{"formula": "KNaTl2I4", "sg": "P2/m", "xc": "r²SCAN", "hole effective mass (harmonic mean over directions) [m_e]": 0.805}
{"formula": "AlAsO4", "sg": "F-43m", "xc": "r2SCAN+D3(BJ)-ATM", "remark": "doubtful", "hole effective mass (harmonic mean over directions) [m_e]": 1.789}
{"formula": "Sr3GeO", "sg": "Imma", "xc": "OFR2", "hole effective mass (harmonic mean over directions) [m_e]": 0.127}
{"formula": "Mg4ZnS5", "sg": "R-3m", "xc": "r²SCAN", "hole effective mass (harmonic mean over directions) [m_e]": 0.971}